DFT results

[DFT (r2SCAN)] Na4GaI5 (space group C2/m), (100) surface, 6.6 Å film: ionization energy = 5.1 eV
[DFT (LDA)] CsBiSTe (11-20) (space group R3m), 13.0 Å film: ionization energy = 4.3 eV